{"compound": "SnGeS₄", "system": "nanosheet, uniaxially strained in-plane by +1%, normal to a shortest lattice vector", "method": "MS2", "EA [eV]": 5.58}
{"compound": "B2CoNi", "space_group": "P4/mmm", "method": "GGA-PBE", "formation energy [eV/atom]": 0.01}
{"compound": "BaPbSn₂O₆", "space_group": "#25", "system": "external pressure of 16 GPa", "method": "GGA-PBE", "lattice constant a [Å]": 4.037, "b [Å]": 8.059, "lattice parameter c [Å]": 4.039, "theoretical density [g/cc]": 8.565, "mean NN distance [Å]": 2.154, "shortest Sn nearest-neighbour distance [Å]": 2.001}
{"compound": "NbRuCo", "space_group": "Imma", "method": "GGA-PBEsol", "remark": "without LO-TO splitting", "highest Γ-point phonon frequency [1/cm]": 342}
{"compound": "Al₃B₅N₈", "space_group": "#5", "method": "rev-vdW-DF2", "formation energy [eV/atom]": -1.17}
{"compound": "AlInO₃", "space_group": "#161", "system": "uniaxially strained by -4.5% along [112̄0]", "method": "MACE-MPA-0 (machine-learned potential)", "average volume per atom [Å3/atom]": 10.4}
{"compound": "Cu₃NbS₂O₂", "space_group": "#35", "method": "r²SCAN", "m_h* (harmonic average over directions) [m_0]": 1.129}
{"compound": "spinel LiTi₂O₄", "space_group": "#227", "system": "+4.5% (001) biaxial strain", "method": "PET-MAD-S 1.6 (machine-learned potential)", "strain-induced change in total energy [meV atom⁻¹]": 26.52, "mean in-plane stress σ_∥ (positive = tensile) [GPa]": 8.500}